DFT results

At the PW91 level, C1 Si3 (No. 156) (biaxially strained by +2.4% in the (0001) plane) shows a D(E) averaged from about 0.2 eV below to about 0.2 eV above E_F of 0.102 states/eV per atom. According to PBE+D3(BJ), hcp zinc (P = 4 GPa) has a D(E) averaged from about 0.2 eV below to about 0.2 eV above E_F of 0.174 states/eV per atom and an average Fermi velocity of 14.65 10⁵ m/s. At the PBE level, Mn1 Ni6 Pt1 (No. 225) shows a D(E) averaged from about 0.2 eV below to about 0.2 eV above E_F of 1.138 states/eV per atom and a highest spin moment of any atom of 3.394 μ_B. At the PBE level, N2 Ru1 W1 (No. 156) shows a D(E) averaged from about 0.2 eV below to about 0.2 eV above E_F of 0.605 states/eV per atom and an average Fermi velocity of 3.534 10⁵ m/s. According to PBEsol, HfSi2C3 (P3m1) has a D(E) averaged from about 0.2 eV below to about 0.2 eV above E_F of 0.289 states/eV per atom. At the PBEsol level, a sheet of NbMoS3Se (+0.5% biaxial strain in its plane) shows a D(E) averaged from about 0.2 eV below to about 0.2 eV above E_F of 0.557 states/eV per atom, a strain-induced change in total energy of 0.552 meV/atom and a mean in-plane 2D stress (positive = tensile) of 0.715 N/m. At the revPBE level, AlB2-type tungsten diboride shows a D(E) averaged from about 0.2 eV below to about 0.2 eV above E_F of 0.477 states/eV per atom and an average Fermi velocity of 7.091 10⁵ m/s. According to PBEsol, C1 Mo1 N2 Ta2 (No. 38) (shear strain of +3.6% between the [001] and [100] directions) has a D(E) averaged from about 0.2 eV below to about 0.2 eV above E_F of 0.181 states/eV per atom, a strain-induced change in total energy of 8.386 meV/atom and a σ_shear of 6.571 GPa. At the MS2 level, ordered CdTe₀.₅S₀.₅ (No. 123) (remark: doubtful) shows a D(E) averaged from about 0.2 eV below to about 0.2 eV above E_F of 0.166 states/eV per atom. At the PBE level, Mo2 N3 Ta1 (No. 164) (P = 9 GPa) shows a D(E) averaged from about 0.2 eV below to about 0.2 eV above E_F of 0.550 states/eV per atom. According to optB88-vdW, Ta1 W7 (No. 65) has a D(E) averaged from about 0.2 eV below to about 0.2 eV above E_F of 0.414 states/eV per atom. According to PBEsol, Ag1 Cu1 In2 Pt4 (No. 123) has a D(E) averaged from about 0.2 eV below to about 0.2 eV above E_F of 0.239 states/eV per atom.